At the r²SCAN+rVV10 with PBEsol's Born charges and ε∞ level, Ruddlesden-Popper Sr5Sn4O13 (stress-free, space group Cmc21, the ideal Ruddlesden-Popper cell's axes a ≤ b, single domain at 0 K and fixed strain) (remark: not checked against measurements) shows a static relative permittivity along the a axis of 16.8, a static permittivity in the b direction of 16.8 and a static dielectric constant along c of 13.9.
According to r²SCAN+rVV10 with its own Born charges and ε∞, a periodic (001) heterostructure of alternating B1-phase MgO and ZnO layers (3 and 1 cation planes in turn, stress-free, space group P4/mmm, pseudocubic axes a ≤ b, single domain at 0 K and fixed strain) (remark: not checked against measurements; r2SCAN+rVV10 misses the rise in permittivity seen in real (Be,Mg)O films) has a static relative permittivity along the a axis of 11.7, a static permittivity in the b direction of 11.7 and a static dielectric constant along c of 11.4.